Computed values

Crystal & Case & Theory & Remark & Result \\
\hline
substitutional N on an O site near the amorphous HfO2/amorphous In3GaZn2O8 interface & at a depth of 2.6 Å in amorphous In3GaZn2O8 from interface 1 & HSE & one site in one model; a metastable level; the glass itself may hold the carrier; includes a wider rearrangement of the stack; this method missed its lab check & (+2/+1) charge transition level above the VBM of amorphous In3GaZn2O8 1.54 eV; (+1/0) charge transition level above the VBM of amorphous In3GaZn2O8 1.83 eV \\
interstitial O near the interface of amorphous Al2O3 on amorphous In3GaZn2O8 & 3.6 Å into the amorphous Al2O3 from interface 1, bonded to 1 Al + 1 In + 1 O at charge +1, bonded to 3 Al at charge -2 & HISS & one site in one model; a metastable level in HSE06; not converged with the cell's size; the same calculation in HSE06 missed its lab check & (0/-1) charge transition level above the VBM of amorphous In3GaZn2O8 2.38 eV; (-1/-2) charge transition level above the VBM of amorphous In3GaZn2O8 2.18 eV \\